BeCN2 (space group I-4m2), at 2.5 GPa by evGW0@PBEsol → calculated bandgap 6.3 eV
Ca3S2Se (space group P-3m1) by PET-OMat-S (machine-learned potential) → ΔHf -2.1 eV per atom
Br2 Cl2 Li2 Mg1 (space group Cmmm, no. 65) by r2SCAN+D4 (remark: doubtful) → hole effective mass mh* harmonically averaged over directions 0.907 m_e
BaYTe2 (space group R-3m) by HSE → density of electronic states g(E) within roughly 0.2 eV on either side of the Fermi level 0.415 states/eV per atom, average Fermi velocity 6.125 10⁵ m/s
MgZr3N (space group Pm-3m) by r²SCAN → electron-phonon coupling strength λ 0.381, 300 K electron mean free path 5.116 nm
YCo4Ga (space group F-43m), -3% uniaxial strain along [001], other dimensions held by GGA-PBEsol (remark: without LO-TO splitting) → ω_max(Γ) 345 cm-1
Al1 Ga2 P2 Sb1 (space group I-4m2, no. 119) by PET-OMat-S (machine-learned potential) (remark: without LO-TO splitting) → ω_max(Γ) 400 cm-1
VZr2Se6 (space group P-31m) by DFT-LDA (remark: doubtful: it includes the strain energy of another functional's geometry) → ΔHf -1.1 eV per atom
Hf2 Mo1 Ru1 (space group P4/mmm, no. 123) by DFT-LDA → volume 17 Å3/atom
Ag1 Ca1 Cu1 Si2 (space group I-4m2, no. 119) by HSE → calculated bandgap 0.0 eV
IrAsTe (space group P213) by r²SCAN → a 6.204 Å, crystal density 10.98 g/cm^3, mean nearest-neighbor separation 2.551 Å, mean Te–neighbor distance (4 nearest neighbors) 2.637 Å; vs experimental value: IrAsTe (pyrite type, Pa-3): density = 11.19 g/cm³ (298 K, X-ray density)
K2ThSnS4 (space group P2/m) by r²SCAN → hole effective mass mh* harmonically averaged over directions 0.602 m_e
As1 B1 Si2 (space group I-42d, no. 122), under 1.5 GPa by GGA-PBEsol → wavenumber of the lowest-lying optical phonon at the Brillouin zone centre (negative if imaginary) 142.6 cm-1
Ba1 In2 Se3 Te1 (space group C2, no. 5), -3% equibiaxial strain in (100), other strain components zero by MVS → calculated Eg^dir 2.634 eV
Cu2 Ge1 Sn1 Y2 (space group P-6m2, no. 187) by r²SCAN → wavenumber of the lowest-lying optical phonon at the Brillouin zone centre (negative if imaginary) -63.36 cm-1
MnPd5P (space group P4/mmm) by r²SCAN (remark: without LO-TO splitting) → ω_max(Γ) 324 cm-1